compound; space group; case; method; remark; surface energy γ [J m-2]
La6 Ru1 Sn2; P-62m, No. 189; (10-10) surface plane, 21.8 Å film; optB88-vdW; doubtful: it includes the strain energy of another functional's geometry; 0.91
Ge1 La1 Pd2 Sb1; P4/nmm, No. 129; (110) surface plane, 4.5 Å film; HSE06; doubtful: it includes the strain energy of another functional's geometry; 1.03
WFe5Al4; P4/mmm; (101) surface, 11.3 Å film; r²SCAN; -; 2.12
Ba3 Sr4; I4/mmm, No. 139; (101) surface plane, 9.5 Å film; PBEsol; -; 0.40
Ca2 Pd3 Sb2; C2/m, No. 12; (100) surface plane, 14.9 Å film; r²SCAN; -; 0.77
Co1 Mo1 P1; Pnma, No. 62; (100) surface plane, 5.7 Å film; LDA; doubtful: it includes the strain energy of another functional's geometry; 3.43
As1 Cd1 P1 Sr2; Cmc2_1, No. 36; (110) surface plane, 12.6 Å film; r²SCAN+D4; -; 1.03
Au4 Cu3; I4/mmm, No. 139; (100) surface plane, 7.3 Å film; PBEsol; -; 1.39
Au5Cu; P4/mmm; (110) surface, 8.1 Å film; PET-OMAD-S (machine-learned potential); -; 1.28
Au2 Ga2 Y1; I4/mmm, No. 139; (100) surface plane, 7.9 Å film; PET-MAD-S 1.6 (machine-learned potential); -; 1.22
C2 Ce1 Co1; Cc, No. 9; (010) surface plane, 10.4 Å film; SevenNet-0 (machine-learned potential); -; 1.27
Ni1 Si1 Zr1; I4/mmm, No. 139; (001) surface plane, 19.4 Å film; rMS-RPBEl; -; 1.79